- amorphous In-Ga-Zn oxide (In:Ga:Zn = 5:1:6), In atom (bonded to 5 O at 2.03 to 2.18 Å), defect-free, quenched sample 4: LAK on r2SCAN geometries (remark: such values missed their lab check, which had only other elements; a learned potential made the glass) ¹¹⁵In NQCC (C_Q) 113 MHz
- elementary step CH3CHNCH3* + * → CH3CNCH3* + H* on Cu(111): optB88-vdW//rev-vdW-DF2 (remark: the same calculation in rev-vdW-DF2 missed its lab check) intrinsic activation energy of the surface step, from the adsorbed reactant 1.09 eV, transition-state energy relative to the gas-phase reactant 0.29 eV